CH3CHI adsorbed on F-precovered Ir(111) with 11.6 F atoms per nm², surface cell area 1.03 nm²
functional: rev-vdW-DF2
q_Bader(ads): 0.65 e
work function change upon adsorption, ΔΦ: -1.48 eV
top harmonic vibrational frequency of the adsorbed species: 3067 cm⁻¹

OH on the (111) surface of rhodium precovered with 3.0 PF3 species per nm², surface cell area 1.01 nm²
functional: rev-vdW-DF2
q_Bader(ads): -0.44 e
work function change upon adsorption, ΔΦ: -0.28 eV
top harmonic vibrational frequency of the adsorbed species: 3619 cm⁻¹

CHOH on the (321) surface of molybdenum precovered with 1.2 C6H6 species per nm², surface cell area 1.67 nm²
functional: rev-vdW-DF2
q_Bader(ads): -0.70 e
work function change upon adsorption, ΔΦ: 0.08 eV
top harmonic vibrational frequency of the adsorbed species: 3325 cm⁻¹

Co(iPr-dad)2 adsorbed on Si-terminated CoSi2(111) precovered with 6.1 Co per nm², 1.49 nm² cell, iPr-dad: 1,4-diisopropyl-1,4-diazabutadiene
functional: rev-vdW-DF2
q_Bader(ads): -0.64 e
work function change upon adsorption, ΔΦ: -1.39 eV
top harmonic vibrational frequency of the adsorbed species: 3061 cm⁻¹

CH4 adsorbate on MgO(111) hydroxylated to 13.1 bridging OH per nm², molecular adsorption, coverage 1.09 nm⁻²
functional: r2SCAN+rVV10
total Bader charge summed over the adsorbate atoms, net of nuclear charge: 0.00 e
VL shift upon adsorption: -0.01 eV

CH3 on the (0001) surface of ruthenium precovered with 2.9 CH2CHCH2 species per nm², surface cell area 1.02 nm²
functional: rev-vdW-DF2
q_Bader(ads): -0.33 e
work function change upon adsorption, ΔΦ: -0.15 eV
top harmonic vibrational frequency of the adsorbed species: 2779 cm⁻¹

SiH2I2 adsorbed on fluorinated bixbyite In2O3(111) with 3.4 bridging F per nm², molecular adsorption, coverage 0.56 nm⁻²
functional: r2SCAN+rVV10
remark: partly dissociated, with a bond stretched by over 18%; at best metastable, as a reacted form is lower in r2SCAN+rVV10; a bond of the surface opens
total Bader charge summed over the adsorbate atoms, net of nuclear charge: 0.42 e
VL shift upon adsorption: -0.22 eV

SiH2(NHtBu)2 adsorbed on hydroxylated rutile SnO2(110), with 4.7 terminal OH and 4.7 bridging OH per nm², molecular adsorption, coverage 0.58 nm⁻²
functional: r2SCAN+rVV10
remark: at best metastable, as a reacted form is lower in r2SCAN+rVV10
total Bader charge summed over the adsorbate atoms, net of nuclear charge: 0.06 e
VL shift upon adsorption: -0.25 eV

atomic H on Ni–Si-terminated NiSi(111) in the presence of 1.7 adsorbed CH2CHCH2 per nm², surface cell area 1.16 nm²
functional: rev-vdW-DF2
q_Bader(ads): -0.64 e
work function change upon adsorption, ΔΦ: 0.01 eV
top harmonic vibrational frequency of the adsorbed species: 2006 cm⁻¹

CHF3 adsorbate on a fluorinated anatase TiO2(101) slab with 5.2 nm⁻² terminal F and 5.2 nm⁻² bridging F, molecular adsorption, coverage 0.86 nm⁻²
functional: r2SCAN+rVV10
total Bader charge summed over the adsorbate atoms, net of nuclear charge: 0.00 e
VL shift upon adsorption: -0.14 eV

SiCl2N(CH3)2 adsorbate on the Si/Ti-terminated Ti5Si3(0001) facet
functional: rev-vdW-DF2
remark: the program warned about an electronic state
q_Bader(ads): -0.84 e
adsorption-induced work function shift Δφ for a surface area of 1.44 nm² per adsorbate: -0.35 eV
top harmonic vibrational frequency of the adsorbed species: 3031 cm⁻¹

Ni(CH2CHCH2)2 adsorbed on (110)-oriented, Al/Ni-terminated NiAl after prior adsorption of 2.1 CH2CHCH2 per nm², surface cell area 0.94 nm²
functional: rev-vdW-DF2
q_Bader(ads): -1.32 e
work function change upon adsorption, ΔΦ: -0.26 eV
top harmonic vibrational frequency of the adsorbed species: 3143 cm⁻¹

atomic Pt on Si-terminated PtSi(011) (b < a < c setting) with 10.1 Si per nm² preadsorbed, surface cell area 1.58 nm²
functional: rev-vdW-DF2
remark: the surface itself rearranges
q_Bader(ads): -1.16 e
work function change upon adsorption, ΔΦ: 0.07 eV
top harmonic vibrational frequency of the adsorbed species: 133 cm⁻¹

Ru(dmbd)(CO) adsorbed on Al/Ru-terminated RuAl(110), dmbd: 2,3-dimethylbutadiene
functional: rev-vdW-DF2
q_Bader(ads): -0.98 e
adsorption-induced work function shift Δφ for a surface area of 1.01 nm² per adsorbate: -0.79 eV
top harmonic vibrational frequency of the adsorbed species: 3107 cm⁻¹

SiMe3(NMe2) adsorbed on β-Si3N4(10-10) with 4.5 NH2 and 4.5 NH per nm², molecular adsorption, coverage 0.76 nm⁻²
functional: r2SCAN+rVV10
total Bader charge summed over the adsorbate atoms, net of nuclear charge: 0.00 e
VL shift upon adsorption: -0.17 eV

CHC adsorbed on Si-terminated NbSi2(10-12) precovered with 11.7 Si per nm², 1.53 nm² cell
functional: rev-vdW-DF2
remark: the surface itself rearranges; the layer has a lower arrangement that the search missed
q_Bader(ads): -2.89 e
work function change upon adsorption, ΔΦ: -0.11 eV
top harmonic vibrational frequency of the adsorbed species: 2918 cm⁻¹

adsorbed CH2CHCH on the Si-terminated (111) surface of NiSi2 at a preadsorbed Si coverage of 15.6 atoms nm⁻², surface cell area 1.15 nm²
functional: rev-vdW-DF2
remark: the surface itself rearranges; the layer rearranges into a lower form than its reference
q_Bader(ads): -1.26 e
work function change upon adsorption, ΔΦ: -0.56 eV
top harmonic vibrational frequency of the adsorbed species: 3043 cm⁻¹

AlH3Br/D0_23-ZrAl3(110) (Al-terminated)
functional: rev-vdW-DF2
remark: some starts fell apart, so it may be short-lived
q_Bader(ads): -1.80 e
adsorption-induced work function shift Δφ for a surface area of 1.47 nm² per adsorbate: 0.26 eV
top harmonic vibrational frequency of the adsorbed species: 1286 cm⁻¹

SiH2Cl2 adsorbed on Ru/Si-terminated CsCl-type RuSi(110) precovered with 16.5 Ru per nm², surface cell area 0.97 nm²
functional: rev-vdW-DF2
remark: the program warned about an electronic state; an adsorbed state may be short-lived; it may split as it lands
q_Bader(ads): 0.04 e
work function change upon adsorption, ΔΦ: -1.12 eV
top harmonic vibrational frequency of the adsorbed species: 2198 cm⁻¹

atomic H adsorbed on Al-terminated Al3Ta(110) precovered with 8.6 CH3O per nm², 1.4 nm² cell
functional: rev-vdW-DF2
remark: the layer has a lower arrangement that the search missed
q_Bader(ads): -0.61 e
work function change upon adsorption, ΔΦ: -0.03 eV
top harmonic vibrational frequency of the adsorbed species: 1653 cm⁻¹

SiH3CH3* on CH2CHCH2-precovered Ni-terminated δ-Ni2Si(100) (cell axes ordered b < a < c, 2.9 CH2CHCH2 per nm²), surface cell area 1.05 nm²
functional: rev-vdW-DF2
remark: the layer rearranges into a higher form than its reference, and a lower one may exist
q_Bader(ads): -0.03 e
work function change upon adsorption, ΔΦ: -0.10 eV
top harmonic vibrational frequency of the adsorbed species: 3039 cm⁻¹

Rh(PF3) on Al/Rh-terminated RhAl(110) with 7.9 preadsorbed P atoms/nm², surface cell area 1.01 nm²
functional: rev-vdW-DF2
remark: the surface itself rearranges; the layer rearranges into a lower form than its reference; the search may have missed a lower arrangement of the layer
q_Bader(ads): -0.47 e
work function change upon adsorption, ΔΦ: 0.30 eV
top harmonic vibrational frequency of the adsorbed species: 819 cm⁻¹